First-principles data

compound & symmetry & system & method & remark & result \\
\hline
ZrTi2N3 & I4/mmm & -0.75% uniaxial strain along [110] & r2SCAN meta-GGA & - & DOS within ~0.2 eV of E$_{F}$ 0.378 states/eV per atom; energy relative to the unstrained structure 0.957 meV/atom; uniaxial tensile stress (negative in compression) -3.854 GPa \\
MoFe3Te4 & P-43m & - & r2SCAN meta-GGA & doubtful & DOS within ~0.2 eV of E$_{F}$ 0.903 states/eV per atom; spin polarization near E$_{F}$ -100 %; maximum spin magnetic moment on a single atom 3.046 μ_B \\